| Crystal | Space group | System | measured | Method | Remark | Result |
|---|---|---|---|---|---|---|
| Cd5TeSe4 | No. 160 | - | - | DFT (r2SCAN) | - | D_calc 5.57 g/cc; energy relative to the most stable decomposition products 12 meV/atom; cohesive energy of the solid 2.49 eV/atom |
| AgZnInSe3 | No. 8 | - | - | DFT (r2SCAN) | - | total magnetic moment per atom 0.0 μ_B/atom |
| CoNiSi2 | No. 11 | - | - | DFT (r2SCAN) | - | atomic volume 12 Å³/atom |
| SrAu2In2 | No. 62 | (001) surface plane | - | DFT (r2SCAN) | - | WF 3.2 eV |
| NbAs | No. 187 | (21-30) surface plane | - | DFT (r2SCAN) | - | surface energy σ 2.1 J m⁻² |
| Ba2NiIr | No. 38 | (001) surface plane, slab: large | - | RPBE | relaxed again to a c axis 14% longer than its try's | E_ad of H using RPBE -0.55 eV; E_ad of S using RPBE -2.339 eV; RPBE adsorption energy of H relative to that of S 1.79 eV |
| Li4OBr2 | No. 139 | - | - | r2SCAN+D4 | - | D_calc 3.26 g/cc; energy relative to the most stable decomposition products 7 meV/atom |
| InGa3N4 | Cm | - | - | hybrid DFT (HSE06) | - | E_form -0.3 eV/atom |
| MgZn4O5 | P3m1 | - | Zn0.8Mg0.2O (alloy, wurtzite, P63mc): optical gap = 3.75 eV (film, 300 K, nominal composition, Mg fraction 0.1725 by EDX, Tauc plot of absorption) | HISS | - | theoretical E_g (HISS) 3.62 eV; theoretical HISS minimum direct gap minus fundamental gap 0.00 eV |
| Rh4Al13 | No. 12 | (010) surface plane | - | DFT (r2SCAN) | - | WF 4.3 eV |
| CeIrCu | No. 74 | - | - | DFT (r2SCAN) | - | D_calc 12.59 g/cc; energy relative to the most stable decomposition products 32 meV/atom; cohesive energy of the solid 5.54 eV/atom; DOS(E_F) 0.81 per eV per atom |
| MgHgSe2 | No. 115 | - | - | r2SCAN+rVV10 | - | theoretical VBM–CBM gap 1.0 eV |